Simulation summary

[DFT (PBEsol)] Q³ α-cristobalite SiO₂(101) surface (4.9 SiOH nm⁻²), band of the bend of OH bonded to Mg and Si (mixed with the Si-O stretch of OH bonded to Mg and Si; the lower in wavenumber of 2 such; one mode per cell) at the reacting site after the step Mg-O-H* + HfCl4 → Mg-O-HfCl3* + HCl (earlier: MgCp2 binds at O-H and loses Cp as CpH, then H2O replaces the grafted group's Cp with OH, releasing CpH), 1.6 nm² cell (remark: not checked against measurements; the product may have lower forms; rough, from few k-points): sum of the two in-plane components of the infrared intensity per cell = 150 km/mol
[rev-vdW-DF2] otherwise clean Si(001)-2×1, with its top layer of Ge, band of the antisymmetric Ge-Si stretch of SiH bonded to two Ge and Si (mixed with the motion of the slab's own bonds; one mode per cell) at the reacting site after the step SiH2* → SiH* + H* (bridging neighbouring atoms of two dimers in one row (Ge and Ge)), 2.4 nm² cell (remark: not checked against measurements; the product may have lower forms): surface-normal component of the infrared intensity per cell = 0.0 km/mol
[r²SCAN+rVV10] a-InGaZnO₄ surface at a coverage of 6.9 OH/nm², band of the O-H stretch of OH bonded to two Zn (one mode per cell) at the reacting site after the step O-H* + O-AlMe2* → (O)2AlMe* + CH4 (earlier: AlMe3 monomer binds at O-H and loses Me as CH4), 1.2 nm² cell (remark: not checked against measurements; one small patch, and a learned potential made the glass; noisy force constants; the product may have lower forms): surface-normal component of the infrared intensity per cell = 15 km/mol
[rev-vdW-DF2] β-Si3N4(0001) with 6.0 NH2 and 6.0 NH per nm², band of the bend of NH bonded to Ru and Si (the lower in wavenumber of 2 such; one mode per cell) at the reacting site after the step N-H* + RuCp2 → N-Ru(C5H5)* + CpH, 1.5 nm² cell (remark: not checked against measurements; the product may have lower forms; less sure, as it couples to atoms that were held): surface-normal component of the infrared intensity per cell = 1.5 km/mol